Computed values

trifluoroiodomethane (CIF$_3$) (Cmce); a fit to the RPA's screening (on r²SCAN's bands); inverse screening length μ 1.25 Å⁻¹